DFT results

Crystal	Theory	Remark	Result
the reaction NH3* + O* → NH2* + OH* on Si-terminated C54-TiSi2(111)	harmonic transition-state theory on optB88-vdW//rev-vdW-DF2	the same calculation in rev-vdW-DF2 missed its lab check on barriers	log10 of the forward rate constant in s⁻¹ (200 °C, per site at unit coverages) 7.2; log10 of the forward rate constant in s⁻¹ (300 °C, per site at unit coverages) 8.1; log10 of the forward rate constant in s⁻¹ (400 °C, per site at unit coverages) 8.7; log10 of the backward rate constant in s⁻¹ (300 °C, per site at unit coverages) 10.3
reaction SiH* → H* + Si* on Mo/Si-terminated tetragonal MoSi2(110)	harmonic transition-state theory on r2SCAN+rVV10//rev-vdW-DF2	the same calculation in rev-vdW-DF2 missed its lab check on barriers	log10 of the forward rate constant in s⁻¹ (200 °C) 10.2; log10 of the forward rate constant in s⁻¹ (300 °C) 10.7; log10 of the forward rate constant in s⁻¹ (400 °C) 11.0; log10 of the backward rate constant in s⁻¹ (300 °C, per site at unit coverages) 10.7